| Formula | Symmetry | Case | Theory | Remark | Ionization potential [eV] | measured |
|---|---|---|---|---|---|---|
| anatase-type ZrO2 | I41/amd | (001) surface, 5.3 Å film | SCAN | - | 6.16 | - |
| orthorhombic ordered Ga0.5Al0.5N(100) surface | Pmn21, orthorhombic | 4.7 Å film | HSE06@PBE | - | 6.34 | - |
| rhombohedral Bi2 Ge1 Te4 | R3m, rhombohedral | 2D slab, 1 layer | r2SCAN+rVV10 | doubtful | 4.78 | - |
| monoclinic ordered Al0.5In0.25Ga0.25Te0.25Se0.75 | Cm, monoclinic | 2D slab, 2 layers | optB88-vdW | doubtful | 5.96 | - |
| trigonal ordered ZnSe0.5Te0.5(11-20) surface | P3m1, trigonal | 4.1 Å film | PBEsol | - | 5.79 | - |
| wurtzite CdTe | P63mc | (10-10) surface, 16.2 Å film | PBE | - | 5.30 | CdTe (F-43m): ionisation energy 5.8 eV |
| gallium aluminum arsenide (GaAl2As3) | - | thin film exposing the (010) face, about 12 Å thick ({110} on the underlying cubic axes), with Sb for the outermost As | revPBE | - | 4.49 | - |
| β-PtI2 | P21/c | (110) surface, 10.3 Å film | optB88-vdW | - | 5.56 | - |
| monoclinic S4 Se2 W3 | Cm, monoclinic | 2D slab, 1 layer | HSE06@PBE | doubtful | 5.94 | - |
| wurtzite MgTe | P63mc | (10-10) surface, 11.9 Å film | r²SCAN | - | 6.14 | - |
| AlN (aluminum nitride) | - | neutral missing aluminum atom in a sheet, 32-atom cell | PBE+D3(BJ) | - | 5.08 | - |
| InB2P3 | Imm2 | (100) surface, 6.8 Å film | PBEsol | - | 5.34 | - |